* NH₂NH(a) → NH₂N(a) + H(a) on the Ru(101̄1) facet: rev-vdW-DF2 (remark: not checked against measurements) energy of reaction with all species adsorbed separately -0.09 eV